{"formula": "an O vacancy in amorphous In-Zn oxide (In:Zn = 1:2)", "xc": "HSE06 (relaxed in HSE06)", "remark": "a learned potential made the glass; not checked against measurements", "sample-to-sample standard deviation of the long-range migration barrier out of the deepest site, charge state +2 [eV]": 0.15}